Calculated properties

The W-La pair (W_Hf–La_Hf) in m-HfO2 (spin-1 center in the -1 charge state, symmetry close to C1) was studied in DD-PBE0 on HSE06 geometries, where its integrated spin density summed over all Hf sites equals 0.07 electrons, its integrated spin density summed over all La sites equals 0.00 electrons, its integrated spin density summed over all O sites equals 0.45 electrons and its integrated spin density summed over all W sites equals 1.48 electrons.